Computed values

| Crystal | Space group | System | Method | Remark | Result |
|---|---|---|---|---|---|
| gas-phase protolysis MoO2Cl2 + HN(CH3)2 → MoO2(N(CH3)2)Cl + HCl | - | - | ωB97X-D3(BJ) | - | Mo-Cl distance (reacting bond in the first reactant) 2.24 Å; Mo-Cl Mayer bond order (reacting bond in the first reactant) 1.00; Hirshfeld charge on the Mo in the first reactant 0.89 e; H-N distance (reacting bond in the second reactant) 1.01 Å; H-N Mayer bond order (reacting bond in the second reactant) 0.98 |
| isolated Li atom on substrate-free 1H-MoSe2 single layer with a through-thickness Se divacancy, one Se atom missing from each face at the same lateral site | - | relaxed adsorption geometry | r2SCAN+rVV10 | - | Bader charge of Li 0.92 e; Hirshfeld moment of Li 0.01 μB; net spin moment 1 μB; shortest Li-Mo distance 2.95 Å |
| amorphous In-Ga oxide (In:Ga = 1:1) | - | O vacancy (charge +1; the missing O was bonded to 1 In and 2 Ga; nearest metals Ga at 1.7 Å, Ga at 2.0 Å, In at 2.3 Å, In at 3.5 Å and In at 3.5 Å) | HSE06 | not checked against measurements; a learned potential made the glass | energy relative to the mean of the two neighbouring charge states (positive if this form is never stable) 1.04 eV |
| Ti(HCl)(NH2)Cl adsorbed on the N/Ti-terminated TiN(100) surface | - | - | rev-vdW-DF2 | - | net Bader charge on the adsorbate -0.07 e; work function change on adsorption (one adsorbate per 1.07 nm²) 0.13 eV; highest harmonic wavenumber of the adsorbate 3433 cm-1 |
| amorphous InGaZnO4 generated with a cooling rate of 270 K/ps | - | O atom (bonded to 1 In, 1 Ga and 1 Zn; 3.84 Å from the defect) at interstitial H (charge -1; as H on metal; nearest metals Zn at 1.7 Å, In at 2.0 Å, Zn at 2.1 Å, Ga at 2.7 Å and Ga at 3.4 Å) | HSE06 on r2SCAN geometries | such values missed their lab check; a learned potential made the glass; usually not the lowest form at this charge | quadrupole coupling C_Q of ¹⁷O -5.84 MHz |
| ligand-exchange pathway from HfCl4 + SiH2Cl2 to HfHCl3 + SiHCl3 in the gas phase | - | - | r2SCAN-D4//ωB97X-D3(BJ) | not checked against measurements | reaction enthalpy at 298 K 108.5 kJ/mol |
| cluster of 6 Ag atoms on Cu(100) | - | without surface reaction | r2SCAN+rVV10 | this method missed its lab check; a larger cell may hold a lower, longer shape | energy of the heaped or upright form less the flat-lying form 0.74 eV |
| polar orthorhombic (Pca21) ZrO2 with Gd on 3.12% of the cation sites and Ta on 3.12% of the cation sites | - | stress-free, one quasi-random Zr30GdTaO64 cell | HSE06 on r2SCAN+rVV10 geometries | not checked against measurements; 4f levels left out | computed band gap (counting any defect levels) 5.25 eV |
| gas-phase atomization of SCl to S + Cl | - | - | ωB97M-V//ωB97X-D3(BJ) | not checked against measurements | bond dissociation energy at 0 K 3.01 eV |
| amorphous indium gallium zinc oxide with an atomic ratio of In:Ga:Zn = 3:2:1 | - | O atom (bonded to 2 In and 1 Ga; 2.96 Å from the defect) at an O vacancy (charge 0; the missing O was bonded to 3 In and 1 Ga; nearest metals Ga at 1.4 Å, In at 1.8 Å, In at 2.3 Å, In at 2.9 Å and Ga at 3.7 Å) | r2SCAN | such values missed their lab check; a learned potential made the glass; the structure isn't a minimum in HSE06 | quadrupole coupling C_Q of ¹⁷O 5.62 MHz; field-gradient asymmetry η 0.06 |
| gas-phase fragmentation of the SiHClBr2⁻ anion to SiHBr2⁻ and atomic chlorine | - | - | ωB97M-V//ωB97X-D3(BJ) | not checked against measurements | dissociation energy at 0 K 2.86 eV |
| α-quartz SiO2 | P3221 | Zn on Si's site, charge -1, spin 1/2, about C2 symmetry, nucleus: Si with 4 O at 1.60 to 1.61 Å, 4.1 Å from the atom with the most spin, mean of 2 alike | DD-PBE0 on HSE06 geometries | the isotropic part lacks core polarization | isotropic ²⁹Si hyperfine coupling a -0.53 MHz; axial ²⁹Si hyperfine coupling b (A∥ = a + 2b) -0.22 MHz |
| m-HfO2 | - | complex of Mg at the Hf position and C at the O position (Mg_Hf–C_O), charge +1, at a 3-fold site of O, C1 symmetry, local vibrational mode: the only one | PBEsol at r2SCAN's lattice | its lab check passed, but had no case like this | harmonic wavenumber 1000 cm-1 |
| wurtzite GaN | P63mc | Fe on Ga's site next to a vacancy of Ga, charge -2, spin 3, about C1 symmetry, nucleus: Ga with 4 N at 1.92 to 1.96 Å, 5.54 Å from the atom with the most spin | HSE06 | - | quadrupole coupling eQVzz/h of ⁶⁹Ga 14.1 MHz; field-gradient asymmetry η 0.26; net spin on the atom (in its Voronoi cell) -0.005 electrons; net s spin on the atom (in its PAW sphere) -0.006 electrons; net p spin on the atom (in its PAW sphere) -0.011 electrons; net d spin on the atom (in its PAW sphere) 0.009 electrons |
| [Al(C6H5O2)(H2O)4]2+ = [Al(C6H4O2)(H2O)4]+ + H+ (aqueous) | - | ligand, in any protonation state: catecholate | PBE0-D3(BJ)/SMD//B3LYP-D4 with 12 explicit outer waters | the same calculation in ωB97M-V/SMD missed its lab check; the method's mean absolute error on like measurements is 2.2 log units | pKa at 25 °C -0.4 |
| reaction Rh(MeCp)(chd)(g) + 24 H2O(g) → Rh(s) + 12 CO2(g) + 63/2 H2(g) | - | chd: 1,3-cyclohexadiene | optB88-vdW//rev-vdW-DF2 | this method missed its lab check, putting depositions too far uphill | electronic reaction energy 9.36 eV; reaction free energy with each gas at 1 bar (200 °C) -5.57 eV; reaction free energy with each gas at 1 bar (300 °C) -7.53 eV; reaction free energy with each gas at 1 bar (400 °C) -9.58 eV |
| O-vacancy defect near the interface of an amorphous Al2O3 film on amorphous SiO2 | - | layer: amorphous SiO2, distance from interface 1: 1.7 Å, bonded atoms: 2 Si | r2SCAN | one site in one model; not converged with the cell's size; the same calculation in HSE06 missed its lab check | effective correlation energy U (charge +1) -0.59 eV |
| pseudomorphic Al on Pt(110) | - | - | r2SCAN+rVV10 | this method missed its lab check on wetting; the program warned about an electronic state; the slab's magnetism may be an artefact | energy per atom to add monolayer 3 from the unstrained bulk metal -0.33 eV |
| scission of the B–O bond in the borosilicate glass model cluster B(OH)2-OSi(OH)3 by aqueous OH⁻ | - | extra explicit waters: 3, etchant: 1 M, mechanism: associative | ωB97M-V/C-PCM//B3LYP-D4 | this method missed its lab check | Gibbs energy barrier at 25 °C (largest rise from the reactants or any minimum reached first) 46.2 kJ/mol; log10 of the Eyring rate per bond in s⁻¹ (25 °C, 1 mol/L of etchant) 4.7 |
| HfO2:Al (Pca2₁, 6.25% cation-site substitution, 1.56% of O sites vacant for charge balance) | - | (001) film, equibiaxial strain -1%, one SQS realization, cell contents Hf30Al2O63 | r2SCAN | not checked against measurements | mean static permittivity (at fixed strain) 23.0; static permittivity normal to the film (at fixed strain) 26.9; mean optical permittivity 4.62; static permittivity along the long axis a (at fixed strain) 19.2; static permittivity along b (at fixed strain) 22.8; static permittivity along the polar axis c (at fixed strain) 26.9 |
| gas-phase reaction YCp2(SMe) → YCp2 + SMe | - | - | CCSD(T)//PBE0-D3(BJ) | not checked against measurements; the program warned about an electronic state | bond dissociation enthalpy at 298 K 385.0 kJ/mol |
| an O vacancy near the interface of monoclinic HfO2(001) on amorphous SiO2 | - | 2.0 Å into the amorphous SiO2 from interface 1, at a site bonded to 2 Si | HISS | one site in one model; shallow levels aren't counted; a nearby site is lower; a lower state of another sort isn't counted | stable charge with the Fermi level at the VBM of monoclinic HfO2 2 e; stable charge with the Fermi level at the CBM of monoclinic HfO2 0.00 e |
| CH3C(O)CHC(CH2)O(ads) on PtSi(011) (b < a < c setting) with outermost Si layer | - | - | optB88-vdW//rev-vdW-DF2 | the same calculation in rev-vdW-DF2 missed its lab check | formation energy (against CH4(g), H2O(g) and H2(g)) 3.23 eV |
| bare RuAl(110) | - | surface Ru atom (bonded to 6 Al and 4 Ru, and to C of the adsorbate; 0.1 Å above the adsorbate-free surface's top heavy atom; one of 2 alike) beside intact adsorbed thiophene, coverage 1.00 per nm² | PBEsol ΔSCF on r2SCAN+rVV10 geometries | its lab check passed, but had no case like this; its calibration, in a metal, may not carry over; at best metastable, as a reacted form is lower | core-level Ru 3d5/2 binding energy (from the Fermi level, calibrated to one measured line) 278.82 eV |
| the reaction CH3C(CH3)CHC(CH3)CH3* → Hdmpd* + H* on Ru(0001) | - | Hdmpd: 2,4-dimethyl-1,3-pentadiene | r2SCAN+rVV10//rev-vdW-DF2 | not checked against measurements | reaction energy (each species adsorbed separately) -0.61 eV |
| amorphous HfO2 capacitor with TaN(001) electrodes and 4.8 excess O atoms per nm² | - | O atom (bonded to 1 Ta at 1.88 Å and 1 Hf at 2.04 Å with an angle of 109°; 1.8 Å into the amorphous HfO2 from the electrode's outer plane) in a stack | PBEsol ΔSCF on r2SCAN geometries | atoms' shifts narrowly missed their lab check; one small model of the interface; the stack has a lower, rebuilt form; the shift's zero is unsure by a few tenths of an eV | core-level O 1s binding-energy shift (relative to the mean line 3 to 5.5 Å from the metal in the amorphous HfO2) -1.03 eV; initial-state part of the O 1s shift (relative to the mean line 3 to 5.5 Å from the metal in the amorphous HfO2) -0.47 eV; final-state (screening) part of the O 1s shift (relative to the mean line 3 to 5.5 Å from the metal in the amorphous HfO2) -0.56 eV |
| OH-terminated α-Al2O3(0001) with a bridging-OH coverage of 15.3 per nm² | - | reaction O-H* + ZrCp(NMe2)3 → O-Zr(C5H5)(NMe2)2* + HNMe2 (first ligand exchange), surface cell area 1.37 nm² | transition-state theory on ωB97M-V//r2SCAN+rVV10 | r2SCAN+rVV10 missed its lab check on barriers | log10 of the rate constant of crossing the barrier in s⁻¹ (from the adsorbed state, 100 °C) -1.9; log10 of the rate constant of crossing the barrier in s⁻¹ (from the adsorbed state, 200 °C) 1.2; log10 of the rate constant of crossing the barrier in s⁻¹ (from the adsorbed state, 300 °C) 3.3; log10 of the rate constant of crossing the barrier in s⁻¹ (from the adsorbed state, 400 °C) 4.7 |
| clean Mo(110) | - | one impact of a neutral 25 eV Ar atom, 0° off-normal, 0 K slab, initial line of flight 1.56 and 1.68 Å from two Mo atoms of the top layer, depth z positive into the slab from the outermost host atom | r2SCAN molecular dynamics | one trajectory, not a mean | kinetic energy of the slab (at 1.2 fs) 0.00 eV; kinetic energy of the slab (at 7.1 fs) 0.00 eV; kinetic energy of the slab (at 13 fs) 0.00 eV; kinetic energy of the slab (at 19 fs) 0.01 eV; kinetic energy of the slab (at 25.3 fs) 0.08 eV; kinetic energy of the slab (at 32.8 fs) 1.54 eV |
| [SbOF2(OH)3]²⁻ dianion in the aqueous phase | - | octahedral, S = 0 | B3LYP-D4/C-PCM with no outer waters | - | shortest bond length from Sb to F 2.028 Å; longest bond length from Sb to F 2.039 Å; bond length from Sb to oxo 1.898 Å; shortest bond length from Sb to hydroxide 2.018 Å; longest bond length from Sb to hydroxide 2.037 Å |
| amorphous indium gallium zinc oxide with an atomic ratio of In:Ga:Zn = 2:3:1 | - | Ga atom (neighbours O at 1.87, 1.89 and 1.91 Å; nearest metal Ga at 3.12 Å; 1.83 Å from the defect) with the most spin in its sphere at an O vacancy (charge +1; the missing O was bonded to 2 In and 2 Ga; nearest metals Ga at 1.8 Å, Ga at 2.1 Å, In at 2.2 Å, In at 2.5 Å and Zn at 3.3 Å) | HSE06 on r2SCAN geometries | not checked against measurements; a learned potential made the glass; this method's Ga and In couplings were 30 to 70% too small in two measured radicals; the isotropic part lacks core polarization; this form is never the stable one in HSE06 | isotropic ⁶⁹Ga hyperfine coupling 2285 MHz; principal ⁶⁹Ga hyperfine value (smallest in size) 2226 MHz; principal ⁶⁹Ga hyperfine value (middle in size) 2230 MHz; principal ⁶⁹Ga hyperfine value (largest in size) 2399 MHz |
| 4H-SiC | - | complex of interstitial F and antisite Si on the C sublattice (F_i–Si_C), 4H polytype, charge +1, Cs symmetry, local vibrational mode: the 2nd highest of 2, in a phonon gap | PBEsol at r2SCAN's lattice | its lab check passed, but had no case like this | harmonic wavenumber 656 cm-1 |
| H-covered Si(001)-2×1, strained by −3.0% in its plane | - | reaction H* + H* → H2(g) (recombinative desorption; both atoms leave one Si atom) with both atoms from the first of two neighbouring top atoms that aren't dimerised (SiH-H and SiH-H), 2.22 nm² cell | r2SCAN+rVV10 | not checked against measurements | reaction energy (to the separated products) 1.63 eV; reaction energy (to the adsorbed products, before desorption) 1.59 eV; desorption energy of the gaseous product 0.04 eV |